Ta₅B₆ (space group Cmmm, No. 65) by r²SCAN => calculated band gap 0.00 eV
Gd₃AlO₆ (space group Cmc2₁, No. 36) by r²SCAN => calculated band gap 4.44 eV